Simulation summary

| Crystal | Space group | System | Method | Average DOS within approximately ±0.4 eV of the Fermi level [states/eV per atom] |
|---|---|---|---|---|
| ordered W0.5Mo0.5As0.5P0.5 | Pmm2 | ε = +4.5% along [010], all other strain components zero | optB88-vdW | 0.540 |
| Al3B5As8 | Pm | under 1.5 GPa | PBE+D3(BJ) | 0.230 |